With ωB97X-D3(BJ), we obtain for gaseous SnMe3(CH2Ph) (name: (benzyl)trimethyltin) a Hirshfeld charge on the Sn atom of 0.51 e, a Hirshfeld charge on each methyl ligand of -0.13 e and a Hirshfeld charge on the benzyl ligand of -0.13 e. With HSE, we obtain for N on S's site in free-standing monolayer 2H-MoS2 (remark: such values missed their lab check) a transition level above valence band (+1/0) of -0.03 eV, a transition level below conduction band (+1/0) of 2.26 eV, a transition level relative to the vacuum level (+1/0) of -6.41 eV, a transition level above valence band (0/-1) of 1.12 eV, a transition level below conduction band (0/-1) of 1.10 eV and a transition level relative to the vacuum level (0/-1) of -5.26 eV. Calculations on the gas-phase reaction Ge(NEt2)4 + NH3 → Ge(NH2)(NEt2)3 + HNEt2 with ωB97M-V//PBE0-D3(BJ) (remark: not checked against measurements; the barrier from the reactants' complex may be much higher) yield an activation enthalpy at 298 K (one step, from separated reactants) of 144.4 kJ/mol, a Gibbs energy of activation at 298 K and 1 bar (one step, from separated reactants) of 196 kJ/mol, a Gibbs energy of activation at 500 K and 1 bar (one step, from separated reactants) of 230 kJ/mol and a Gibbs energy of activation at 700 K and 1 bar (one step, from separated reactants) of 262 kJ/mol. Calculations on the Σ83 (735)[11-2] symmetric tilt grain boundary in fcc Al with r2SCAN + Landauer transport (remark: this method missed its lab check) yield a specific resistance of 0.405 fΩ m², a mean electron reflection probability of 36.1 % and a Landauer conductance per area of 0.8924 ×10¹⁵ S/m². Calculations on acetic acid adsorbed on bare monoclinic HfO2(001) (intact molecule, surface coverage 0.95 nm^-2) with ωB97M-V//r2SCAN+rVV10 (remark: the surface is metastable, as it has a lower form; at best metastable, as a reacted form is lower in r2SCAN+rVV10; a bond of the surface opens) yield an adsorption energy (negative if bound) of -2.97 eV. With DFT-LDA, we obtain for the monoclinic polymorph of Hf0.5Zr0.5O2 (space group P21/c) (zero external stress, random alloy modelled by one Hf16Zr16O64 SQS) a mean static permittivity (at fixed strain) of 18.5, a lowest principal static permittivity (at fixed strain) of 15.0, a middle principal static permittivity (at fixed strain) of 19.2 and a highest principal static permittivity (at fixed strain) of 21.2. With r2SCAN+rVV10, we obtain for polar orthorhombic ZrO2 doped with 6.25% Ge (cation-site basis), dopant-ordered by filling adjacent cation planes perpendicular to the Pca2_1 c axis in turn (variable-cell relaxation to zero stress, Zr30Ge2O64 supercell) a volume per cation site of 33.88 Å³ and a mean polar displacement of the anions from their fluorite sites of 0.227 Å. With r²SCAN, we obtain for monoclinic (P21/c) ZrO2 where Y and Ti occupy 6.25% and 3.12% of the cation sites and compensating vacancies occupy 1.56% of the O sites (zero external stress, random alloy modelled by one Zr29Y2TiO63 SQS) a mean static permittivity (at fixed strain) of 20.1, a lowest principal static permittivity (at fixed strain) of 17.3, a middle principal static permittivity (at fixed strain) of 20.7 and a highest principal static permittivity (at fixed strain) of 22.3. With ωB97M-V/SMD//B3LYP-D4, we obtain for acid hydrolysis of the Ge–O bond in the GeO2 cluster model Ge(OH)3-OGe(OH)3 by aqueous H3O⁺ (plus 3 explicit H2O, etchant conc. 1 M, proceeding associatively) (remark: this method missed its lab check; probably too high, as the hydronium must stay beside the bond) a gas-phase electronic part of the Gibbs energy barrier at 25 °C of -39.2 kJ/mol, a continuum solvation part of the Gibbs energy barrier at 25 °C of 19.8 kJ/mol, a zero-point part of the Gibbs energy barrier at 25 °C of 8.8 kJ/mol, a thermal enthalpy part of the Gibbs energy barrier at 25 °C of -8.3 kJ/mol and an entropic (-TΔS) part of the Gibbs energy barrier at 25 °C of 73.8 kJ/mol. With ωB97M-V/SMD//B3LYP-D4, we obtain for the solution-phase reaction Cl2 + Si(OH)(SiH3)3 → SiCl(OH)(SiH3)2 + SiH3Cl (solvent: water) (in pure water, 1 M undissociated molecules, continuum solvation only) (remark: checked against only a few measurements) a Gibbs energy of reaction at 25 °C of -377.8 kJ/mol and an electronic energy of reaction of -379.5 kJ/mol. With r2SCAN-D4//ωB97X-D3(BJ), we obtain for the reaction Co(CO)2(NO)(NH3)(g) → Co(CO)(NO)(NH3)(g) + CO(g) (remark: not checked against measurements) a bond dissociation energy at 0 K of 1.67 eV. With r2SCAN+rVV10, we obtain for the reaction [C2H3O2]* + HfCp(OMe)3 → OMe* + [C2H3O2]Hf(C5H5)(OMe)2* (HfCp(OMe)3 = (cyclopentadienyl)trimethoxohafnium) at a full inhibitor layer of acetic acid (bound by AcOH → C2H3O2* + ½ H2; 7.4 per nm²), less one molecule per cell, on bare (110) face of tungsten (1.48 nm² surface unit cell) (remark: not checked against measurements; from a constrained structure, not a true saddle) a transition-state energy (relative to the separated reactants) of 4.23 eV and an activation barrier (from the adsorbed state) of 4.67 eV. With r2SCAN+rVV10//rev-vdW-DF2, we obtain for the reaction CH2C(O)CHNCH2O* → CH2C(O)CHNCHO* + H* on Cu(111) (remark: not checked against measurements) a reaction energy (each species adsorbed separately) of -0.18 eV. With r2SCAN+rVV10//rev-vdW-DF2, we obtain for the surface reaction CCHCHCHCO_ads → CCHCHCHC_ads + O_ads on Rh(111) with 7.9 × 10¹⁴ cm⁻² of preadsorbed O (1.01 nm² surface supercell) (remark: not checked against measurements; the layer rearranges into a higher form than its reference, and a lower one may exist; the search may have missed a lower arrangement of the layer; the slab's lower magnetic state isn't used) a reaction energy (each species adsorbed separately) of 0.69 eV. With HSE, we obtain for nitrogen substituting for oxygen in amorphous InGaZnO4 generated with a cooling rate of 270 K/ps (O site, pre-defect nearest-neighbor distances 2.00 Å (Zn), 2.00 Å (Zn), 2.09 Å (In), 2.26 Å (Ga)) (remark: a learned potential made the glass; not checked against measurements, and a related check on crystals missed; a single hole may be bound too weakly; one site in one model; includes a lasting rearrangement of the glass) an effective correlation energy U of -0.06 eV. With r2SCAN+rVV10//rev-vdW-DF2, we obtain for conversion of the ring substituent C(CH2)(CH3) to C(CH)(CH3) in adsorbed cyclo[C(C(CH2)(CH3))CHCHC(CH3)(O)CHCH] by O*, with formation of OH*, on Ru(10-11) (remark: not checked against measurements) a reaction energy (each species adsorbed separately) of 0.35 eV. Calculations on AlCl3 on unpassivated NiAl(110) (intact molecule, surface coverage 1.08 nm^-2) with rev-vdW-DF2 (remark: the same calculation in r2SCAN+rVV10 missed its lab check) yield an adsorption energy (against half a free Al2Cl6 molecule) of -1.05 eV. With r2SCAN-D4//ωB97X-D3(BJ), we obtain for dissociative electron attachment to gas-phase RuH2(CO)3 yielding H⁻ and RuH(CO)3 (remark: not checked against measurements) a thermochemical threshold energy at 0 K of 2.23 eV. Calculations on the gas-phase reaction AlCl2(OSiH3) → AlCl(OSiH3) + Cl with ωB97M-V//PBE0-D3(BJ) (remark: not checked against measurements) yield a bond dissociation enthalpy at 298 K of 495.5 kJ/mol, a Gibbs energy of reaction at 298 K and 1 bar of 452 kJ/mol, a Gibbs energy of reaction at 500 K and 1 bar of 423 kJ/mol and a Gibbs energy of reaction at 700 K and 1 bar of 393 kJ/mol. Calculations on gaseous OsO2Cl⁻ (anion of: chlorodioxoosmium) with ωB97M-V//ωB97X-D3(BJ) yield a ground-state spin multiplicity of 1. Calculations on the acetylacetonate detachment step Al(C5H7O2)I* → AlI* + C5H7O2* on IrAl(110) (Al/Ir-terminated) (acac: acetylacetonate) with harmonic transition-state theory on rev-vdW-DF2 (remark: this method missed its lab check on barriers; DFT didn't follow the whole path) yield a log10 of the forward rate constant in s⁻¹ (200 °C) of -1.6, a log10 of the forward rate constant in s⁻¹ (300 °C) of 1.0, a log10 of the forward rate constant in s⁻¹ (400 °C) of 2.8 and a log10 of the backward rate constant in s⁻¹ (300 °C, per site at unit coverages) of 8.5. With optB88-vdW//r2SCAN+rVV10, we obtain for the reaction SiMe(NMe2)3 → SiC7H21N3(H)* (in which the surface's O-H bond parts, with what it took from the surface in brackets; SiMe(NMe2)3 = tris(dimethylamino)(methyl)silane) on amorphous SiO2 with 4.1 OH per nm² (1.45 nm² cell) (remark: r2SCAN+rVV10 missed its lab check on barriers; one patch of a glass that a learned potential made; the adsorbed and transition states count from slightly different forms of the surface; the reference surface relaxed to a lower form; the slab has a lower form) an activation barrier (from the adsorbed state) of 0.21 eV. Calculations on the gas-phase dissociation MoO2(NEt2) → MoO(NEt2) + O with B2GP-PLYP-D3(BJ)//ωB97X-D3(BJ) (remark: not checked against measurements) yield a bond dissociation energy at 0 K of 6.87 eV. With LDA on r2SCAN+rVV10 geometries, we obtain for a free-standing (100) film of 6 cation layers cut from non-polar orthorhombic (Pbcn) Hf0.5Zr0.5O2 (indexed on a 4.9 × 5.7 × 5.2 Å cell, Hf and Zr in alternate planes, with 2 H2O taken up on each face per 30 Å² cell) (remark: not checked against measurements; sensitive to the arrangement of H) a magnitude of the difference between its faces' vacuum levels of 0.00 eV. With CCSD(T)//ωB97X-D3(BJ), we obtain for the dissociation of H2NCH2CH2NH2 into NH2CH2CH2NH and H in the gas phase (parent molecule: ethylenediamine) (remark: not checked against measurements) a bond dissociation energy at 0 K of 4.21 eV. Calculations on YAu2 (space group I4/mmm, #139) with r²SCAN yield a lattice constant a of 3.726 Å and a lattice constant c of 9.017 Å. In the lab, YAu2 (I4/mmm) shows a = 3.691, c = 8.959 Å (MoSi2 type). With HSE06 on r2SCAN geometries, we obtain for an In atom (bonded to 6 O; 3.12 Å from the defect) at interstitial H (charge -1; as a hydroxyl; nearest metals In at 2.7 Å, In at 2.8 Å, In at 2.9 Å, In at 3.0 Å and Zn at 3.1 Å) in amorphous In-Ga-Zn-O (In:Ga:Zn = 3:1:1) (remark: such values missed their lab check, which had only other elements; a learned potential made the glass; metals trap two of the electrons, and in HSE06 such forms are almost never as stable as charge +1; includes a lasting rearrangement of the glass) a quadrupole coupling C_Q of ¹¹⁵In of 210 MHz. Calculations on heavily S-doped GaN (P6₃mc) at a doping level of 6.1×10²⁰ cm⁻³ (1.39% of N replaced) (neutral dopants in a periodic supercell, undoped r2SCAN lattice parameters, without SOC) with LAK on r2SCAN geometries (remark: the same calculation in HSE06 missed its lab check) yield a Fermi level above the valence band edge of 3.636 eV, a rise of the absorption edge of 1.057 eV, an optical effective mass of the electrons of 0.375 m_e and a unscreened plasma energy of 1.50 eV. With optB88-vdW//rev-vdW-DF2, we obtain for CH3CHCH2 adsorbed on Al-terminated γ-TiAl(110) (remark: the same calculation in rev-vdW-DF2 missed its lab check) an adsorption energy (negative if bound) of -0.45 eV and a formation energy (against CH4(g) and H2(g)) of 2.35 eV. With ωB97X-D3(BJ), we obtain for gaseous Si(OH)4⁺ (doublet, cation of: tetrahydroxysilane) a zero-point energy of 1.542 eV. With HISS + one-dimensional multiphonon theory with HSE06 coupling, we obtain for the point defect N_{O} in B4 ZnO (spin magnetic moments of 1 and 0 μB in charge states 0 and -1, respectively) (remark: this level is far from its measurements; such values missed their lab check badly, and real capture can be far faster) a direct multiphonon capture cross-section at 300 K (electron capture at charge 0) of 8.3e-18 cm². Calculations on the (Vac_{Al} + Si_{Al}) complex in alpha-Al2O3 (space group R-3c, #167) (charge +1, spin 3/2, about C3 symmetry, nucleus: Al with 6 O at 1.80 to 2.07 Å, 1.94 Å from the atom with the most spin, mean of 3 alike) with PBEsol on HSE06 geometries (remark: the ground state is unsure) yield a quadrupole coupling eQVzz/h of ²⁷Al of 2.08 MHz and a net spin on the atom (in its Voronoi cell) of -0.004 electrons.